crystal  system  method  remark  result
amorphous SiO2 with 4.1 OH per 100 Å² of surface  reaction [C2H3O2]* + Hf(NEtMe)4 → NEtMe* + [C2H3O2]Hf(NEtMe)3 (Hf(NEtMe)4 = tetrakis(ethylmethylamido)hafnium) at a full inhibitor layer of acetic acid (bound by AcOH + OH* → C2H3O2* + H2O; 3.4 per nm²), cell footprint 1.45 nm², gas pressure set to 10 Pa  transition-state theory on HSE06-D3(BJ)//r2SCAN+rVV10  not checked against measurements; an unconfirmed saddle; one patch of a glass that a learned potential made; the slab has a lower form; with estimated vibrations  log10 of the net rate per site in s⁻¹, ignoring competing reactions (150 °C) -7.8; log10 of the net rate per site in s⁻¹, ignoring competing reactions (250 °C) -7.8; log10 of the net rate per site in s⁻¹, ignoring competing reactions (350 °C) -7.8
amorphous HfO2 with 6.7 OH per 100 Å² of surface  reaction Hf(NMe2)4 → HfC8H24N4(H)* (in which the surface's O-H bond parts, with what it took from the surface in brackets; Hf(NMe2)4 = tetrakis(dimethylamido)hafnium) at a full inhibitor layer of 2,2,6,6-tetramethyl-3,5-heptanedione (enol) (bound by Hthd + OH* → C11H19O2* + H2O; 1.7 per nm²), cell footprint 1.19 nm², gas pressure set to 10 Pa  transition-state theory on optB88-vdW//r2SCAN+rVV10  not checked against measurements; one patch of a glass that a learned potential made; the product can fall back, so it assumes a further step that takes 1 s; with estimated vibrations  log10 of the net rate per site in s⁻¹, ignoring competing reactions (150 °C) -14.3; log10 of the net rate per site in s⁻¹, ignoring competing reactions (250 °C) -14.4; log10 of the net rate per site in s⁻¹, ignoring competing reactions (350 °C) -15.4
NH2/NH-terminated amorphous Si3N4 (4.3 and 4.3 groups/nm², respectively) following the adsorption step Mo(cht)(CO)3 → Mo(cht)(CO)2* + CO  reaction Mo(cht)(CO)2* + H2 → Mo(cht)(CO)(H2)* + CO, cell footprint 1.16 nm², gas pressure set to 10 Pa  transition-state theory on r2SCAN+rVV10  not checked against measurements; its edge-sharing tetrahedra may be unusually reactive; one patch of a glass that a learned potential made; the slab has a lower form; with estimated vibrations  log10 of the net rate per site in s⁻¹, ignoring competing reactions (150 °C) -20.2; log10 of the net rate per site in s⁻¹, ignoring competing reactions (250 °C) -15.7; log10 of the net rate per site in s⁻¹, ignoring competing reactions (350 °C) -12.6; log10 of the net rate per site in s⁻¹, ignoring competing reactions (450 °C) -10.3
amorphous Al2O3 with 7.2 OH per nm²  reaction Mo(CO)6 → Mo(CO)5* + CO at a full inhibitor layer of hexafluoroacetylacetone (enol) (bound by Hhfac + OH* → C5HO2F6* + H2O; 2.7 per nm²), less one molecule per cell,, 1.11 nm² cell, gas at 10 Pa  transition-state theory on r2SCAN+rVV10  not checked against measurements; an unconfirmed saddle; one patch of a glass that a learned potential made; the slab has a lower form; with estimated vibrations  log10 of the net rate per site in s⁻¹, ignoring competing reactions (150 °C) -17.7; log10 of the net rate per site in s⁻¹, ignoring competing reactions (250 °C) -14.4; log10 of the net rate per site in s⁻¹, ignoring competing reactions (350 °C) -12.1
Cu2O(100) with 5.6 bridging OH/nm² (model of native copper oxide)  reaction O-H* + HfCl4 → O-HfCl3* + HCl at a full inhibitor layer of (dimethylamino)trimethylsilane (bound by SiMe3(NMe2) + H* → SiC3H9* + C2H7N; 2.8 per nm²), less one molecule per cell,, cell footprint 1.43 nm², gas pressure set to 10 Pa  transition-state theory on optB88-vdW//r2SCAN+rVV10  not checked against measurements; with estimated vibrations  log10 of the net rate per site in s⁻¹, ignoring competing reactions (150 °C) 0.0; log10 of the net rate per site in s⁻¹, ignoring competing reactions (250 °C) 2.4; log10 of the net rate per site in s⁻¹, ignoring competing reactions (350 °C) 3.0
Ru(0001) (clean surface)  reaction Hf(NEtMe)4 → Hf(NEtMe)3* + NEtMe* (Hf(NEtMe)4 = tetrakis(ethylmethylamido)hafnium) at a full inhibitor layer of butanethiol (bound by BuSH → C4H9S* + ½ H2; 5.7 per nm²), less one molecule per cell,, cell footprint 1.57 nm², gas pressure set to 10 Pa  transition-state theory on r2SCAN+rVV10  not checked against measurements; from a constrained structure, not a true saddle; the final products' energy is unknown; with estimated vibrations  log10 of the net rate per site in s⁻¹, ignoring competing reactions (150 °C) -60.8; log10 of the net rate per site in s⁻¹, ignoring competing reactions (250 °C) -50.5; log10 of the net rate per site in s⁻¹, ignoring competing reactions (350 °C) -43.5
TiN(111) ending in a complete oxygen layer at the would-be nitrogen sites, with every third O atom bonded to H  reaction OH* + aniline → NHPh* + H2O, cell footprint 0.93 nm², gas pressure set to 10 Pa  transition-state theory on optB88-vdW//r2SCAN+rVV10  r2SCAN+rVV10 missed its lab check on sticking probabilities  log10 of the net rate per site in s⁻¹, ignoring competing reactions (150 °C) -29.9; log10 of the net rate per site in s⁻¹, ignoring competing reactions (250 °C) -24.3; log10 of the net rate per site in s⁻¹, ignoring competing reactions (350 °C) -20.6; log10 of the net rate per site in s⁻¹, ignoring competing reactions (450 °C) -17.8
bare W(110)  reaction HfCl4 → HfCl3* + Cl* at a full inhibitor layer of ethanethiol (bound by EtSH → C2H5S* + ½ H2; 6.1 per nm²), less one molecule per cell,, 1.48 nm² cell, gas at 10 Pa  transition-state theory on optB88-vdW//r2SCAN+rVV10  not checked against measurements; from a constrained structure, not a true saddle; the product can fall back, so it assumes a further step that takes 1 s; the top may be a constrained point on the way into the layer; with estimated vibrations  log10 of the net rate per site in s⁻¹, ignoring competing reactions (150 °C) -1.0; log10 of the net rate per site in s⁻¹, ignoring competing reactions (250 °C) -3.5; log10 of the net rate per site in s⁻¹, ignoring competing reactions (350 °C) -5.1
hydroxylated (-111) surface of monoclinic ZrO2, with 4.5 bridging OH groups per nm²  reaction [C4H10O3P]H* + Hf(NMe2)4 → [C4H10O3P]Hf(NMe2)3* + HNMe2 (Hf(NMe2)4 = tetrakis(dimethylamido)hafnium) at a full inhibitor layer of butylphosphonic acid (bound by BuPO3H2 + OH* → PC4H10O3* + H2O; 4.5 per nm²), cell footprint 1.33 nm², gas pressure set to 10 Pa  transition-state theory on HSE06-D3(BJ)//r2SCAN+rVV10  not checked against measurements; a product has no bond to the surface, and might desorb; an unconfirmed saddle; other bonds change too; the reference layer relaxed to a lower form; the separated products may be too high; with estimated vibrations  log10 of the net rate per site in s⁻¹, ignoring competing reactions (150 °C) -4.3; log10 of the net rate per site in s⁻¹, ignoring competing reactions (250 °C) -4.5; log10 of the net rate per site in s⁻¹, ignoring competing reactions (350 °C) -4.6
Co(0001) (clean surface)  reaction HfCp(OMe)3 → C8H13HfO3* + H* (by C-H scission; HfCp(OMe)3 = (cyclopentadienyl)trimethoxohafnium), cell footprint 0.84 nm², gas pressure set to 10 Pa  transition-state theory on r2SCAN+rVV10  this method missed its lab check on sticking probabilities; assumes that the H is carried off; crowded by its periodic images  log10 of the net rate per site in s⁻¹, ignoring competing reactions (150 °C) 4.1; log10 of the net rate per site in s⁻¹, ignoring competing reactions (250 °C) 4.1; log10 of the net rate per site in s⁻¹, ignoring competing reactions (350 °C) 4.1; log10 of the net rate per site in s⁻¹, ignoring competing reactions (450 °C) 4.0